Computed values

We ran transition-state theory on ωB97M-V//r²SCAN+rVV10 on the reaction [C5H13O2Si]* + Ru(tmm)(CO)3 → [C5H13O2Si]Ru(tmm)(CO)2* + CO (Ru(tmm)(CO)3 = tricarbonyl(trimethylenemethane)ruthenium) at a full inhibitor layer of trimethoxy(propyl)silane (bound by Si(nPr)(OMe)3 + H* → SiC5H13O2* + CH4O; 2.8 per nm²), less one molecule per cell, on amorphous SiO2 with 4.1 OH per nm² (1.45 nm² cell, gas at 10 Pa) (remark: not checked against measurements; an unconfirmed saddle; one patch of a glass that a learned potential made; the slab has a lower form; with estimated vibrations) and found that its log10 of the rate constant from the adsorbed state in s⁻¹ at 250 °C is -6.8.